DFT results

Ca₈Mg₂Pd in #12 by DFT-r2SCAN -> ħω_p (intraband, unscreened) 3.14 eV, unscreened plasma energy (minimum over polarisation directions) 3.08 eV, lowest volume plasmon energy E_p 9.20 eV, localized surface plasmon resonance quality factor −ε_1/ε_2 at 633 nm 1.6, fraction of incident sunlight absorbed by an opaque specimen 28 %, visible light transmittance of a 10 nm film 60 %
La₂Rh₃AuGa₄ in #115 by DFT-r2SCAN -> ħω_p (intraband, unscreened) 4.21 eV, unscreened plasma energy (minimum over polarisation directions) 2.81 eV, lowest volume plasmon energy E_p 12.92 eV, localized surface plasmon resonance quality factor −ε_1/ε_2 at 633 nm 0.07, fraction of incident sunlight absorbed by an opaque specimen 38 %, visible light transmittance of a 10 nm film 26 %
PdSbAs₂ in #12 by DFT-r2SCAN -> ħω_p (intraband, unscreened) 6.21 eV, unscreened plasma energy (minimum over polarisation directions) 5.47 eV, lowest volume plasmon energy E_p 17.56 eV, localized surface plasmon resonance quality factor −ε_1/ε_2 at 633 nm 0.34, fraction of incident sunlight absorbed by an opaque specimen 35 %, visible light transmittance of a 10 nm film 21 %
Y₅Cu₃ in #123 by DFT-r2SCAN -> ħω_p (intraband, unscreened) 3.32 eV, unscreened plasma energy (minimum over polarisation directions) 2.16 eV, lowest volume plasmon energy E_p 11.91 eV, localized surface plasmon resonance quality factor −ε_1/ε_2 at 633 nm 0.54, fraction of incident sunlight absorbed by an opaque specimen 41 %, visible light transmittance of a 10 nm film 41 %
NiPdNbTe₃ in #11 by r2SCAN+rVV10 -> ħω_p (intraband, unscreened) 2.11 eV, unscreened plasma energy (minimum over polarisation directions) 0.96 eV, lowest volume plasmon energy E_p 17.53 eV, fraction of incident sunlight absorbed by an opaque specimen 55 %, visible light transmittance of a 10 nm film 27 %, hyperbolic window width 0.00 eV
MgHfIrCu in F-43m by DFT-r2SCAN -> ħω_p (intraband, unscreened) 5.17 eV, lowest volume plasmon energy E_p 14.07 eV, localized surface plasmon resonance quality factor −ε_1/ε_2 at 633 nm 0.01, fraction of incident sunlight absorbed by an opaque specimen 43 %, visible light transmittance of a 10 nm film 41 %, ⟨ε_2^inter⟩ (800–2500 nm) 32
Au₄GaGe in #10 by DFT-r2SCAN -> ħω_p (intraband, unscreened) 6.47 eV, unscreened plasma energy (minimum over polarisation directions) 5.88 eV, lowest volume plasmon energy E_p 10.30 eV, localized surface plasmon resonance quality factor −ε_1/ε_2 at 633 nm 0.77, fraction of incident sunlight absorbed by an opaque specimen 25 %, visible light transmittance of a 10 nm film 21 %
La6PtSe5 in C2/m by r2SCAN+rVV10 -> ħω_p (intraband, unscreened) 1.65 eV, unscreened plasma energy (minimum over polarisation directions) 1.54 eV, lowest volume plasmon energy E_p 11.55 eV, localized surface plasmon resonance quality factor −ε_1/ε_2 at 633 nm 0.33, fraction of incident sunlight absorbed by an opaque specimen 54 %, visible light transmittance of a 10 nm film 75 %
CaScTe₂ in #166 by r2SCAN+rVV10 -> ħω_p (intraband, unscreened) 3.57 eV, unscreened plasma energy (minimum over polarisation directions) 2.84 eV, lowest volume plasmon energy E_p 15.64 eV, fraction of incident sunlight absorbed by an opaque specimen 68 %, visible light transmittance of a 10 nm film 75 %, hyperbolic window width 0.24 eV
La₂NiAg in #11 by DFT-r2SCAN -> ħω_p (intraband, unscreened) 3.38 eV, unscreened plasma energy (minimum over polarisation directions) 2.71 eV, lowest volume plasmon energy E_p 11.11 eV, localized surface plasmon resonance quality factor −ε_1/ε_2 at 633 nm 0.28, fraction of incident sunlight absorbed by an opaque specimen 39 %, visible light transmittance of a 10 nm film 28 %
Sc6Ru5Ir in Immm by DFT-r2SCAN -> ħω_p (intraband, unscreened) 7.01 eV, unscreened plasma energy (minimum over polarisation directions) 6.85 eV, lowest volume plasmon energy E_p 11.33 eV, fraction of incident sunlight absorbed by an opaque specimen 40 %, visible light transmittance of a 10 nm film 35 %, hyperbolic window width 0.00 eV
IrCuAg in #129 by DFT-r2SCAN -> ħω_p (intraband, unscreened) 5.27 eV, unscreened plasma energy (minimum over polarisation directions) 4.08 eV, lowest volume plasmon energy E_p 23.45 eV, localized surface plasmon resonance quality factor −ε_1/ε_2 at 633 nm 0.60, fraction of incident sunlight absorbed by an opaque specimen 30 %, visible light transmittance of a 10 nm film 17 %
TlSb in #12 by r2SCAN+rVV10 -> ħω_p (intraband, unscreened) 4.06 eV, unscreened plasma energy (minimum over polarisation directions) 3.06 eV, lowest volume plasmon energy E_p 11.78 eV, fraction of incident sunlight absorbed by an opaque specimen 45 %, visible light transmittance of a 10 nm film 13 %, hyperbolic window width 0.00 eV
AgMg₃S₄ in #221 by DFT-r2SCAN -> ħω_p (intraband, unscreened) 3.45 eV, lowest volume plasmon energy E_p 1.48 eV, above-plasmon transparency window width 0.00 eV, fraction of incident sunlight absorbed by an opaque specimen 66 %, visible light transmittance of a 10 nm film 85 %, ⟨ε_2^inter⟩ (800–2500 nm) 4.6
TaNb2Ir in Ama2 by DFT-r2SCAN -> ħω_p (intraband, unscreened) 3.97 eV, lowest volume plasmon energy E_p 16.70 eV, localized surface plasmon resonance quality factor −ε_1/ε_2 at 633 nm 0.04, fraction of incident sunlight absorbed by an opaque specimen 35 %, visible light transmittance of a 10 nm film 11 %, hyperbolic window width 0.00 eV
Hf2TiRh3 in P-3m1 by DFT-r2SCAN -> ħω_p (intraband, unscreened) 6.01 eV, unscreened plasma energy (minimum over polarisation directions) 5.93 eV, lowest volume plasmon energy E_p 12.12 eV, localized surface plasmon resonance quality factor −ε_1/ε_2 at 633 nm 0.18, fraction of incident sunlight absorbed by an opaque specimen 41 %, visible light transmittance of a 10 nm film 48 %
Sr₂PdPt₃Bi₄ in #115 by r2SCAN+rVV10 -> ħω_p (intraband, unscreened) 3.77 eV, unscreened plasma energy (minimum over polarisation directions) 2.44 eV, lowest volume plasmon energy E_p 11.12 eV, localized surface plasmon resonance quality factor −ε_1/ε_2 at 633 nm 0.24, fraction of incident sunlight absorbed by an opaque specimen 44 %, visible light transmittance of a 10 nm film 40 %
Ca₄Ag₂N in #141 by DFT-r2SCAN -> ħω_p (intraband, unscreened) 3.17 eV, unscreened plasma energy (minimum over polarisation directions) 2.33 eV, lowest volume plasmon energy E_p 1.58 eV, above-plasmon transparency window width 0.00 eV, fraction of incident sunlight absorbed by an opaque specimen 47 %, visible light transmittance of a 10 nm film 36 %
TaCo2Zn in Fm-3m by DFT-r2SCAN -> ħω_p (intraband, unscreened) 3.73 eV, lowest volume plasmon energy E_p 16.66 eV, fraction of incident sunlight absorbed by an opaque specimen 48 %, visible light transmittance of a 10 nm film 17 %, ⟨ε_2^inter⟩ (800–2500 nm) 17
CaGa₂Al₄ in #136 by DFT-r2SCAN -> ħω_p (intraband, unscreened) 5.44 eV, unscreened plasma energy (minimum over polarisation directions) 4.72 eV, lowest volume plasmon energy E_p 14.17 eV, localized surface plasmon resonance quality factor −ε_1/ε_2 at 633 nm 0.61, fraction of incident sunlight absorbed by an opaque specimen 27 %, visible light transmittance of a 10 nm film 11 %
Ca₂HfZrP₄ in #10 by DFT-r2SCAN -> ħω_p (intraband, unscreened) 1.93 eV, unscreened plasma energy (minimum over polarisation directions) 1.68 eV, lowest volume plasmon energy E_p 17.12 eV, fraction of incident sunlight absorbed by an opaque specimen 59 %, visible light transmittance of a 10 nm film 37 %, hyperbolic window width 0.00 eV
AgSn₂Se₃S in #166 by r2SCAN+rVV10 -> ħω_p (intraband, unscreened) 3.05 eV, unscreened plasma energy (minimum over polarisation directions) 2.97 eV, lowest volume plasmon energy E_p 0.96 eV, above-plasmon transparency window width 0.46 eV, fraction of incident sunlight absorbed by an opaque specimen 69 %, visible light transmittance of a 10 nm film 59 %
TaW2MoB4 in Pmm2 by DFT-r2SCAN -> ħω_p (intraband, unscreened) 6.09 eV, unscreened plasma energy (minimum over polarisation directions) 5.70 eV, localized surface plasmon resonance quality factor −ε_1/ε_2 at 633 nm 0.22, fraction of incident sunlight absorbed by an opaque specimen 35 %, visible light transmittance of a 10 nm film 24 %, hyperbolic window width 0.00 eV
La2IrSi in P21/m by DFT-r2SCAN -> ħω_p (intraband, unscreened) 2.60 eV, unscreened plasma energy (minimum over polarisation directions) 1.96 eV, lowest volume plasmon energy E_p 12.41 eV, fraction of incident sunlight absorbed by an opaque specimen 49 %, visible light transmittance of a 10 nm film 27 %, hyperbolic window width 0.00 eV